Calculated properties

| formula | case | functional | remark | log10(k$_1$/s⁻¹), forward step, T = 200 °C | log10(k$_1$/s⁻¹), forward step, T = 300 °C | log10(k$_1$/s⁻¹), forward step, T = 400 °C | log₁₀(k_−1/s⁻¹), reverse step, per site with θ = 1 for each reacting adsorbate, T = 300 °C | log10 of the reactive sticking probability at 300 °C |
|---|---|---|---|---|---|---|---|---|
| reaction Ru(Me-amd)2(CO)2* → Ru(Me-amd)(CO)2* + Me-amd* on Ru(10-15) | Me-amd: N,N'-dimethylacetamidinate | harmonic transition-state theory on optB88-vdW//rev-vdW-DF2 | the same calculation in rev-vdW-DF2 missed its lab check on barriers | 12.2 | 12.4 | 12.5 | -4.4 | 0.0 |